Simulation summary

LDA run on BiAlO3, (001) film, about 10 Å thick (on the ordered crystal's own axes), with Ga for the outermost Bi finished: calculated direct gap E_g,dir = 2.221 eV
HSE06 run on HfNiSi₂ (space group P4/nmm, No. 129), (100) surface, 11.0 Å thick film (remark: doubtful: it includes the strain energy of another functional's geometry) finished: surface formation energy = 2.05 J/m²